GdDyC4 (space group Cmmm) by DFT (PBEsol) → bulk modulus B0 122 GPa
Nb18Ga11Bi (space group C2) by DFT (r2SCAN) → bulk modulus B0 174 GPa
potassium sulfate (K2SO4) (space group Pnma) by DFT (r2SCAN) → bulk modulus B0 35 GPa
Ag5Al (space group C2/m) by DFT (r2SCAN) → bulk modulus B0 107 GPa
In4SnO8 (space group C2/m) by DFT (r2SCAN) → bulk modulus B0 89 GPa
Cs2Sr3Cl8 (space group C2/m) by DFT (r2SCAN) → bulk modulus B0 14 GPa
HfCd (space group P4/nmm) by DFT (r2SCAN) → bulk modulus B0 88 GPa
Ag5Au4Zn2 (space group P2/m) by DFT (r2SCAN) → bulk modulus B0 110 GPa